Simulation summary

Crystal, Symmetry, Case, Method, Result
rutile RuO2, -, +1.5% isotropic strain within the (110) plane, r2SCAN, lowest zone-center optical phonon frequency (negative if imaginary) 185.4 cm⁻¹
rhombohedral aluminum silicide (Al6Si5), R-3c, "-2.4% equibiaxial strain in (0001), other strain components zero", PBEsol, lowest zone-center optical phonon frequency (negative if imaginary) 46.22 cm⁻¹
orthorhombic B4P2AsSb, Amm2, under 5 GPa, r2SCAN, lowest zone-center optical phonon frequency (negative if imaginary) 118.9 cm⁻¹; directionally averaged lattice thermal conductivity κL at 300 K 225.4 W/(m K); orientation-averaged phonon thermal conductivity at 300 K for isotopically pure material 268.4 W/(m K)
rhombohedral Sc2GeSe, R-3m, "+3.38% shear, axes [0001] and [1-100]", HSE06, lowest zone-center optical phonon frequency (negative if imaginary) 134.0 cm⁻¹